First-principles data

gas-phase abstraction reaction of H atoms with SiCl4 to give SiCl3 and HCl; ωB97M-V//ωB97X-D3(BJ) (remark: this method missed its lab check on activation energies); enthalpy barrier at 298 K with respect to the free reactants on the doublet potential energy surface: 83.4 kJ/mol
aqueous cleavage of the Hf-O bond of Hf(OH)3-OZr(OH)3 (a cluster model of doped or mixed HfO2) by water, hydrolysis in pure H₂O, 3 explicit waters in addition to the reactants; LC-ωPBE-D3(BJ)/SMD//B3LYP-D4 (remark: this method missed its lab check; the change with temperature is unreliable; the metal has fewer neighbors than in many solids, so may react far more easily than its film; the metal may hold too few waters; ωB97M-V's barriers on metals are below measured ones; forms with a further bridge, which can be much lower, were left out); decadic logarithm of the Eyring–Polanyi rate per bond in s⁻¹ at 80 °C in neat water: 3.8; decadic logarithm of the Eyring–Polanyi rate per bond in s⁻¹ at 160 °C in neat water: 5.3